DFT results

- BeS2Zn (No. 160): an optimally tuned hybrid (PBE-based) tuned SR EXX fraction 31.8 %, position variance ⟨r²⟩ − ⟨r⟩² of the tuning Wannier function 1.99 Å²
- GaGeO5Y (No. 55): an optimally tuned hybrid (PBE-based) tuned SR EXX fraction 28.2 %, position variance ⟨r²⟩ − ⟨r⟩² of the tuning Wannier function 0.91 Å²
- Cs2InLi3O4 (No. 72): an optimally tuned hybrid (PBE-based) tuned SR EXX fraction 25.6 %, position variance ⟨r²⟩ − ⟨r⟩² of the tuning Wannier function 1.35 Å²
- MgO2Zn (No. 123): an optimally tuned hybrid (PBE-based) tuned SR EXX fraction 30.6 %, position variance ⟨r²⟩ − ⟨r⟩² of the tuning Wannier function 0.88 Å²
- LiBiMgCl6 (R3): an optimally tuned hybrid (PBE-based) tuned SR EXX fraction 40.6 %, position variance ⟨r²⟩ − ⟨r⟩² of the tuning Wannier function 1.33 Å²
- KO5TeV (No. 33): an optimally tuned hybrid (PBE-based) tuned SR EXX fraction 24.3 %, position variance ⟨r²⟩ − ⟨r⟩² of the tuning Wannier function 1.10 Å²
- ILaPo (No. 14): an optimally tuned hybrid (PBE-based) tuned SR EXX fraction 32.5 %, position variance ⟨r²⟩ − ⟨r⟩² of the tuning Wannier function 3.82 Å²
- O8Sn3Zr (No. 3): an optimally tuned hybrid (PBE-based) tuned SR EXX fraction 25.3 %, position variance ⟨r²⟩ − ⟨r⟩² of the tuning Wannier function 0.92 Å²
- Cl2S2Zr (No. 2): an optimally tuned hybrid (PBE-based) tuned SR EXX fraction 27.0 %, position variance ⟨r²⟩ − ⟨r⟩² of the tuning Wannier function 2.20 Å²
- F6TaTl (No. 148): an optimally tuned hybrid (PBE-based) tuned SR EXX fraction 59.1 %, position variance ⟨r²⟩ − ⟨r⟩² of the tuning Wannier function 5.57 Å²
- Ca2BiI (R-3m): an optimally tuned hybrid (PBE-based) tuned SR EXX fraction 32.5 %, position variance ⟨r²⟩ − ⟨r⟩² of the tuning Wannier function 5.20 Å²
- ThTeF2 (Pmmn): an optimally tuned hybrid (PBE-based) tuned SR EXX fraction 29.3 %, position variance ⟨r²⟩ − ⟨r⟩² of the tuning Wannier function 4.06 Å²
- I2MgO6 (No. 4): an optimally tuned hybrid (PBE-based) tuned SR EXX fraction 27.5 %, position variance ⟨r²⟩ − ⟨r⟩² of the tuning Wannier function 2.22 Å²
- PbAlF5 (P2/c): an optimally tuned hybrid (PBE-based) tuned SR EXX fraction 42.3 %, position variance ⟨r²⟩ − ⟨r⟩² of the tuning Wannier function 0.64 Å²
- F4LiO2Re (No. 113): an optimally tuned hybrid (PBE-based) tuned SR EXX fraction 29.5 %, position variance ⟨r²⟩ − ⟨r⟩² of the tuning Wannier function 3.60 Å²
- H12Mg4NaRb3 (No. 229): an optimally tuned hybrid (PBE-based) tuned SR EXX fraction 42.1 %, position variance ⟨r²⟩ − ⟨r⟩² of the tuning Wannier function 1.64 Å²